Computed values

We ran HSE on HfWSi (Pnma) and found that its average DOS within approximately ±0.4 eV of the Fermi level is 0.315 states/eV per atom.
We ran LDA on the Au2Sn (101) surface (I4/mmm) (film 10.2 angstroms in thickness) (remark: doubtful) and found that its work function φ is 4.51 eV.
We ran vdW-DF2 on the point defect Sb_Ge in Cu9Al2Ge (P4/mmm) (1 of 4 replaced) and found that its average DOS within approximately ±0.4 eV of the Fermi level is 0.340 states/eV per atom.
When the (100) surface of TiAl6 (C2/m) (4.7 Å film) is calculated with WC (remark: doubtful), the average DOS within approximately ±0.2 eV of the Fermi level is 0.607 states/eV per atom.
We ran r²SCAN on the neutral point defect S_Hg in HgZn2S2Te (P3m1) (24-atom simulation cell, with respect to the elemental phases) and found that its E_form is 2.34 eV.
We ran r²SCAN on the PbFCl-type NdSF (001) surface (film 20.4 angstroms in thickness) and found that its electron affinity χ is 5.43 eV.
When Pb substituting for Zr in SrZrO3 (Pnma) (1 in 8) is calculated with HISS, the calculated largest eigenvalue gap in the neighborhood of the Fermi level is 5.414 eV and the calculated HOMO-LUMO gap is 5.414 eV.
When FeCoPd4Ni5 (Cm) is calculated with MACE-MPA-0 (machine-learned potential), the vt (polycrystal) is 2.765 km/s and the θD^el is 394.2 K.
We ran HSEsol on a free-standing 2D crystal of V2Pt3S3Se7 (remark: doubtful) and found that its ionisation energy is 5.86 eV.
We ran PET-OMAD-S (machine-learned potential) on Ti5In2Sb (I4/mmm) and found that its atomic volume is 17.8 Å3/atom.
We ran HSE on the Ag4Al7 (001) surface (C2/m) (film 6.6 angstroms in thickness) and found that its average DOS within approximately ±0.2 eV of the Fermi level is 0.254 states/eV per atom.
We ran GGA-PBEsol on MnRu3Ir2 (P2/m) and found that its atomic volume is 13.2 Å3/atom.
When YNb2Pd9 (I4/mmm) is calculated with r2SCAN+D3(BJ)-ATM, the average DOS within approximately ±0.4 eV of the Fermi level is 0.409 states/eV per atom.
We ran GGA-PBEsol on the YNi2In (11-20) surface (R-3m) (film 8.8 angstroms in thickness) and found that its work function φ is 3.99 eV.
We ran HISS on Tb3Y2Ru2O12 (C2/m) and found that its maximum local spin moment is 5.887 μ_B.
We ran PET-OMAD-S (machine-learned potential) on Hf8NbC6 (C2/m) and found that its formation energy from the elements is -0.82 eV atom⁻¹.
We ran HISS+SOC on the MgCdSeTe (11-20) surface (R3m) (film 6.6 angstroms in thickness) and found that its ionisation energy is 6.15 eV.
When Si substituting for P in Na2ThP2 (P-3m1) (1 in 18) is calculated with r²SCAN, the net spin magnetisation per cell is 1 μ_B and the maximum local spin moment is 0.361 μ_B.
We ran TASK on Ni substituting for Cu in CuBC4N4 (P-43m) (1 in 4) and found that its net spin magnetisation per cell is 1.005 μ_B and its maximum local spin moment is 1.040 μ_B.
We ran BEEF-vdW on a free-standing 2D crystal of ZrTiS4 (P2/m) (1L nanosheet) and found that its ionisation energy is 6.51 eV.
When the point defect Pb_In (site 3 of 4) in Y3ScIn4N8 (Cm) (1 of 8 replaced) is calculated with r²SCAN, the calculated largest eigenvalue gap in the neighborhood of the Fermi level is 0.263 eV and the calculated HOMO-LUMO gap is 0.000 eV.
When PbSn3Te2Se2 (Cmmm) is calculated with PET-OMAD-S (machine-learned potential), the atomic volume is 29.5 Å3/atom.
When the GdPt2In (10-10) surface (P6_3/mmc) (film 11.8 angstroms in thickness) is calculated with GGA-PBEsol, the average DOS within approximately ±0.2 eV of the Fermi level is 0.599 states/eV per atom, the spin polarization ratio near the Fermi energy is -17.86 % and the maximum local spin moment is 6.997 μ_B.
When Be2SnSiP4 (I-4) is calculated with SCAN+rVV10 (remark: doubtful: it includes the strain energy of another functional's geometry), the formation energy from the elements is -0.35 eV atom⁻¹.